Simulation summary

| Formula | Space group | System | Method | Result |
|---|---|---|---|---|
| cubic Y2RhIn intermetallic | No. 225 | - | r²SCAN | density 7.07 g/cm³; cohesive energy 4.66 eV/atom; states at Fermi level 0.534 per eV per atom |
| TlPb2Nb3O10 | Pmc21 | - | r²SCAN | density 7.31 g/cm³; energy above competing phases 16 meV/atom; cohesive energy 5.81 eV/atom |
| hexagonal CsCu3S3 (cesium copper sulfide) | No. 189 | - | r2SCAN+rVV10 | least plasma energy over polarisations 0.08 eV; share of sunlight that a flat surface absorbs 54 %; plasmonic quality −ε1/ε2 at 633 nm 0.00; reflectance at 633 nm 52 % |
| hexagonal LaAcF6 (lanthanum actinium fluoride) | No. 187 | - | DD-r2SCANH with spin-orbit coupling | calculated band gap 11.81 eV |
| orthorhombic Li2MnBr4 (lithium manganese bromide) | No. 65 | - | r2SCAN+U | formation energy -1.54 eV/atom |
| orthorhombic PbS3Te | No. 19 | temperature: 300 | Boltzmann equation in PET-MAD, on a structure that the potential relaxed and DFT didn't | share of the lattice thermal conductivity that is tunnelling between modes at 300 K by the Boltzmann equation in a learned potential 49 %; share of the heat-carrying phonons' scattering that is by four-phonon collisions at 300 K by the Boltzmann equation in a learned potential 15 %; free path beyond which half of the heat is carried at 300 K by the Boltzmann equation in a learned potential 2.5 nm |
| Cl2NTi2 MXene | - | - | r2SCAN+rVV10 | volume 15.1 Å³/atom |
| rhombohedral B2InO6Sc | No. 148 | - | r²SCAN | density 4.49 g/cm³; energy above competing phases -3 meV/atom; cohesive energy 6.37 eV/atom |
| cubic double perovskite strontium zinc tungstate | - | - | the Bethe-Salpeter equation (on r2SCAN's bands) | binding energy of the lowest singlet exciton by the Bethe-Salpeter equation 1.084 eV; height of the first bright exciton above the lowest singlet 239 meV; total oscillator strength of the first bright exciton 2.33 per nm³; height of the lowest singlet exciton above the lowest triplet 350.7 meV |
| ZnInGaAl2 | I4mm | - | r²SCAN | formation energy 0.07 eV/atom |
| hexagonal BaCd2As2 (barium cadmium arsenide) | No. 194 | - | r2SCAN+rVV10, averaged at 300 K | mean hole mass 0.16 mₑ |
| trigonal Li2ThN2 (lithium thorium nitride) | No. 164 | - | an optimally tuned hybrid (PBE-based) | tuned share of exact exchange at short range 16.4 %; spread of the Wannier function that it's tuned on 2.03 Å² |
| orthorhombic Cs2Hg2BiSb (cesium mercury bismuth antimonide) | No. 44 | - | r2SCAN+rVV10 | volume 40.7 Å³/atom |
| trigonal BaSb2O6 (barium antimonate) | No. 162 | - | HSE06 | calculated band gap 4.83 eV |
| cubic Sr2La2Sb3 (strontium lanthanum antimonide) | No. 199 | - | r²SCAN | lead of parallel spins over the best other order 16 meV per magnetic atom |
| tetragonal Sr2GaNbO6 (strontium gallium niobium oxide) | No. 87 | - | a calculation of effective masses (r2SCAN on HSE06's structure, without spin-orbit coupling) | mean hole mass 1.87 mₑ; density-of-states mass of the electrons 5.73 mₑ; electron mass in the lightest direction 1.28 mₑ; electron mass in the heaviest direction 2.48 mₑ; electrons' distance to the next band at their edge 0.00 eV; density-of-states mass of the holes 6.58 mₑ |